LaBrI2 (001) (space group P2_1/m, monoclinic), 15.0 Å thick film by HSE06 -> γ_surf 0.02 J/m²
Ba2Cu2BiS5 (space group C2/m), (010) surface, 8.1 Å film by optB88-vdW (remark: doubtful: it includes the strain energy of another functional's geometry) -> γ_surf 0.64 J/m²
MnMo5Nb6 (001) (space group Immm, orthorhombic), 13.4 Å thick film by HISS (remark: doubtful: it includes the strain energy of another functional's geometry) -> γ_surf 3.04 J/m²
GaAgMg2Se4 (100) (space group I-42m, tetragonal), 14.9 Å thick film by r2SCAN+rVV10 -> γ_surf 0.88 J/m²
Zr3Sr2O8 (110) (space group C2/m, monoclinic), 5.6 Å thick film by HSE06 -> γ_surf 1.01 J/m²
PdNiTe (space group Pnma), (010) surface, 3.7 Å film by HSE06 (remark: doubtful: it includes the strain energy of another functional's geometry) -> γ_surf 0.69 J/m²
Zn3BeSe4 (11-20) (space group R3m, rhombohedral), 3.9 Å thick film by PET-OMat-S (machine-learned potential) -> γ_surf 0.22 J/m²
Ag4CoSc5 (110) (space group P4/mmm, tetragonal), 6.9 Å thick film by LDA (remark: doubtful: it includes the strain energy of another functional's geometry) -> γ_surf 1.51 J/m²